{"compound": "low-density a-InGaZnO4 (ρ = 5.24 g/cm³)", "system": "O atom (bonded to 2 In and 1 Ga; 2.86 Å from the defect) at interstitial H (charge -1; as a hydroxyl; nearest metals In at 2.6 Å, In at 2.6 Å, Ga at 2.7 Å, Ga at 2.8 Å and In at 2.8 Å)", "method": "DFT-r2SCAN", "remark": "such values missed their lab check; a learned potential made the glass; metals trap two of the electrons, and in HSE06 such forms are almost never as stable as charge +1", "¹⁷O quadrupolar coupling constant C_Q [MHz]": 4.00, "η (EFG)": 0.43}
{"compound": "CO on fluorinated rutile SnO2(110) (4.7 terminal F and 4.7 bridging F per nm²)", "system": "coverage 0.78 per nm², intact", "method": "rev-vdW-DF2//r²SCAN+rVV10", "remark": "not checked against measurements; depends on the slab's thickness", "binding energy to the surface (negative if bound) [eV]": -0.18}
{"compound": "the gas-phase ion-pair formation e⁻ + GeClBr2 → GeBr2⁺ + Cl⁻ + e⁻", "method": "ωB97M-V//ωB97X-D3(BJ)", "remark": "not checked against measurements", "thermochemical reaction threshold ΔE(0 K) [eV]": 8.05}
{"compound": "monoclinic zirconium(IV) oxide", "system": "nearest-neighbor V(O)–Cl(O) pair, in its lowest form at each charge", "method": "DFT-HSE06", "remark": "not checked against measurements", "lowest of the three principal elastic dipole components, charge +1, Fermi level pinned to the VBM (positive = lattice dilation) [eV]": 0.6, "middle eigenvalue of the elastic dipole tensor, charge state +1, EF at the valence band maximum (positive for lattice expansion) [eV]": 14.2, "highest principal component of the elastic dipole tensor, P_max (charge state +1, Fermi level at the valence band maximum, positive for expansion of the host) [eV]": 17.2}
{"compound": "amorphous Ta2O5 surface with an OH density of 4.7 nm⁻²", "system": "reaction O-H* + HfCl4 → O-HfCl3* + HCl at a full inhibitor layer of ethanol (bound by EtOH + OH* → C2H5O* + H2O; 4.7 per nm²), less one molecule per cell,, 1.27 nm² cell", "method": "HSE06-D3(BJ)//r²SCAN+rVV10", "remark": "not checked against measurements; one patch of a glass that a learned potential made; the slab has a lower form", "apparent activation energy relative to the separated reactants [eV]": -1.07, "barrier height measured from the adsorbed state [eV]": 0.34, "change in transition-state energy on inhibition, inhibited minus uninhibited, most favourable site on each surface [eV]": 0.49, "reaction energy with the products still adsorbed, referenced to the separated reactants [eV]": -1.56, "overall reaction energy, separated reactants to separated products [eV]": -1.56}
{"compound": "freestanding (101)-oriented tetragonal HfO2 (P42/nmc) thin film with a thickness of 5 cation layers", "system": "indexed on a 3.6 × 3.6 × 5.2 Å cell, with 2 H2O taken up on each face per 45 Å² cell", "method": "one-shot HSE06 on r²SCAN+rVV10 orbitals and geometries", "remark": "not checked against measurements; it may have no barrier to the lower form; sensitive to the arrangement of H; only metastable", "change in ionization potential relative to the bare film (from the bulk VBM, averaged over both surfaces) [eV]": -0.30}
{"compound": "AlN (aluminium nitride)", "system": "V(Al), charge -1, spin 1, about Cs symmetry, nucleus: N with 3 Al at 1.87 to 1.89 Å, with the most spin, mean of 2 alike", "method": "r²SCAN on HSE06 geometries", "remark": "in a test radical the isotropic part was over 25% off the all-electron value", "¹⁴N Fermi contact hyperfine constant [MHz]": 24.3, "dipolar hyperfine coupling T of ¹⁴N (A∥ = A_iso + 2T) [MHz]": 16.9}
{"compound": "amorphous In-Ga-Zn-O (In:Ga:Zn = 3:1:1)", "system": "O atom (neighbours Zn at 2.02 Å (which has 4 O), In at 2.06 Å (4 O), In at 2.22 Å (6 O), Zn at 2.22 Å (5 O); 2.63 Å from the defect) at an O vacancy holding two H (charge 0; as two H on metals; the missing O was bonded to 1 In and 3 Zn; nearest metals Zn at 1.9 Å, Zn at 2.1 Å, In at 2.1 Å, Zn at 2.8 Å and Zn at 3.3 Å)", "method": "LAK on r²SCAN geometries", "remark": "such values missed their lab check; a learned potential made the glass", "¹⁷O quadrupolar coupling constant C_Q [MHz]": 4.91, "η (EFG)": 0.30}